DFT results

clean Ru(0001) compared with amorphous InGaZnO4 with an OH density of 6.9 nm⁻², initial uptake of bis(cyclopentadienyl)ruthenium with no inhibitor, under 10 Pa of precursor by transition-state theory on optB88-vdW//r²SCAN+rVV10 (no better than guessing on published processes) (remark: r2SCAN+rVV10 missed its lab check on sticking probabilities; first steps on ideal surfaces, not a film's selectivity; one patch of a glass that a learned potential made; the slab has a lower form; this approach missed its lab check on selectivity; uptake on Ru(0001) may be too high) → log10[uptake rate on Ru(0001) / uptake rate on InGaZnO4] at 150 °C 13.1, log10[uptake rate on Ru(0001) / uptake rate on InGaZnO4] at 250 °C 11.4, log10[uptake rate on Ru(0001) / uptake rate on InGaZnO4] at 350 °C 10.2